Calculated properties

Within r2SCAN+rVV10, ZrAg5 (space group No. 65) is found to have a volume of 17.9 Å³/atom.
Co2TaSi2 (space group No. 139) was studied in PET-OMat-S (machine-learned potential), where its volume equals 12.8 Å³/atom.